{"formula": "kalininite (zinc thiochromite)", "case": "300 K", "xc": "r2SCAN", "Λ_median of heat-carrying phonons [nm]": 210, "median group velocity v_g of the heat carriers [km/s]": 3.3, "median phonon scattering time for heat-carrying modes [ps]": 49}
{"formula": "NiGa(BO3)2", "sg": "P-1, triclinic", "xc": "r2SCAN+U", "average on-site IFC (Ni) [N/m]": 356, "average on-site IFC (Ga) [N/m]": 237, "average on-site IFC (B) [N/m]": 596, "average on-site IFC (O) [N/m]": 355}
{"formula": "Li2NiO3", "sg": "C2/m", "xc": "r2SCAN+U", "Fröhlich coupling constant α for electrons": 1.75, "binding energy of the electron polaron [meV]": 116, "polaron-renormalized electron effective mass [m_0]": 2.4, "hole Fröhlich coupling constant": 2.04, "binding energy E_pol of a hole polaron [meV]": 136, "m_pol (holes) [m_0]": 3.5}
{"formula": "lithium propanoate", "sg": "P21/c, monoclinic", "case": "hole transport", "xc": "r2SCAN + SOC", "remark": "The holes are so heavy that they may hop rather than move in bands, which the calculation assumes", "thermopower S with 1e+18 carriers/cm³ at 900 K [μV K⁻¹]": 913, "thermopower S with 1e+19 carriers/cm³ at 900 K [μV K⁻¹]": 715, "thermopower S with 1e+20 carriers/cm³ at 900 K [μV K⁻¹]": 516, "thermopower S with 1e+21 carriers/cm³ at 900 K [μV K⁻¹]": 318}